Calculated properties

Li1 Na1 Sb1 Tl1 [F4̄3m], 121Sb Mössbauer spectrum / r2SCAN / isomer shift (IS) at the Sb site relative to InSb 0.09 mm/s / Sb Mössbauer quadrupole coupling constant e²qQ 0.00 mm/s
C₁₃H₁₇Cl₂NO [P2₁] / r²SCAN+rVV10 / distance to the convex hull 164 meV atom⁻¹ / cohesive energy 4.61 eV per atom / density 1.43 g/cm^3